Calculated properties

formula & theory & remark & common logarithm of an upper bound to k in s⁻¹ at 300 °C, N$_2$ bath gas at 100 Pa \\
\hline
gas-phase reaction CH3CH2NCH2 → C2H5 + CH2N & a collision-limit estimate on ωB97M(2)//PBE0-D3(BJ) with Lindemann falloff & not checked against measurements & -9.2 \\
gas-phase reaction RuCl4 → RuCl3 + Cl & a collision-limit estimate on CCSD(T)//PBE0-D3(BJ) with Lindemann falloff & not checked against measurements; a ground state's spin is unsure; the program warned about an electronic state; the products need a change of spin & -5.9 \\
gas-phase reaction HfCpCl3 → HfCl3 + Cp & a collision-limit estimate on CCSD(T)//PBE0-D3(BJ) with Lindemann falloff & not checked against measurements & -20.6 \\
the gas-phase reaction NbCp(CO)4 → Nb(CO)4 + Cp & a collision-limit estimate on PBE0-D3(BJ) with Lindemann falloff & not checked against measurements & -20.7 \\
gas-phase reaction RuH2(PF3)4 → Ru(PF3)4 + H2 & a collision-limit estimate on CCSD(T)//PBE0-D3(BJ) with Lindemann falloff & not checked against measurements & 1.9 \\
gas-phase reaction Al(CH3)Br2 → Al(CH3)Br + Br & a collision-limit estimate on CCSD(T)//PBE0-D3(BJ) with Lindemann falloff & not checked against measurements & -22.1 \\
the gas-phase reaction WH2Cp2 → WH2Cp + Cp & a collision-limit estimate on PBE0-D3(BJ) with Lindemann falloff & not checked against measurements; a ground state's spin is unsure; the products need a change of spin & -24.3 \\
gas-phase reaction Al(CH3)I2 → Al(CH3)I + I & a collision-limit estimate on r2SCAN-D4//PBE0-D3(BJ) with Lindemann falloff & not checked against measurements & -13.5 \\
the gas-phase reaction CH2CCHNCH2 → CH2NCHCCH + H & a collision-limit estimate on r2SCAN-D4//PBE0-D3(BJ) with Lindemann falloff & not checked against measurements & -13.5 \\